Al alloyed with Bi (T = 700 K) / r2SCAN meta-GGA / free energy change per solute atom on segregation from the bulk to grain boundaries -1.057 eV / segregation energy at the most favorable site -1.462 eV / volume misfit of the solute atom 19.252 Å^3
hexagonal Cd(0001)/tetragonal PrOI(001) / r2SCAN+rVV10 / shortest film–substrate distance 3.66 Å / interface dipole 0.24 eV
hexagonal LaCu2(10-10)/orthorhombic MoP2(111) / r2SCAN+rVV10 / separation work 2.92 J/m^2 / shortest film–substrate distance 2.23 Å / Φ(LaCu2) − Φ(MoP2) -0.86 eV
tetragonal CdSnAs2(101)/chalcopyrite-type ZnSnSb2(101) / r2SCAN+rVV10 / separation work 1.28 J/m^2 / shortest cross-interface distance d_min 2.46 Å / interface dipole 0.06 eV
Sr/CdTe(001) Schottky contact / r2SCAN meta-GGA / areal energy density of the interface -3.43 J/m^2
1T-TaSe2/monolayer GaSe / r2SCAN+rVV10 / unrelaxed separation energy per unit area 0.243 J/m^2 / interfacial spacing 3.473 Å / WF of the contact 4.849 eV
413 MAX phase AlTi4N3(0001)/hexagonal Hf(10-10) / r2SCAN+rVV10 / separation work 4.09 J/m^2 / shortest film–substrate distance 2.68 Å / Φ(AlTi4N3) − Φ(Hf) 0.89 eV
ZrNi2Ga/AlN(000-1) Schottky contact / r2SCAN meta-GGA / areal energy density of the interface 1.69 J/m^2
Te-on-As substitutional defect at the interface of Al0.25Ga0.75As on (001)-oriented GaAs, 1.56×10¹⁴ per cm² / HSE06 hybrid DFT / site energy when replacing arsenic in the interior of GaAs, with the main interface site taken as zero 0.00 eV / energy on the As site in the fourth atomic layer of GaAs relative to the main interface site 0.00 eV / dopant energy on the As lattice site in the second GaAs atomic layer from the interface, relative to the primary interface site 0.00 eV / site energy when replacing arsenic in the interior of Al0.25Ga0.75As, with the main interface site taken as zero 0.01 eV
cubic CuBr(100) on a tetragonal ZnSiAs2(100) substrate, coincidence cell 3 / r2SCAN+rVV10 (remark: not checked against measurements) / valence-band edge of CuBr above that of ZnSiAs2 0.60 eV / conduction-band edge of CuBr above that of ZnSiAs2 0.14 eV
Pm-3m TiIr3(100) on Pa-3 RuS2(100) / r2SCAN+rVV10 / shortest film–substrate distance 2.22 Å / interface dipole 0.29 eV
I-42d CdSiAs2(110) on I-42d MgGeP2(110) / HSE06 hybrid DFT (remark: not checked against measurements) / valence-band edge of CdSiAs2 above that of MgGeP2 0.60 eV / conduction-band edge of CdSiAs2 above that of MgGeP2 -0.02 eV